We ran PBEsol on the (1 1 0) facet of cubic Sc2RuCo (Fm-3m) (t_film = 6.6 Å) and found that its surface energy is 2.14 J/m2.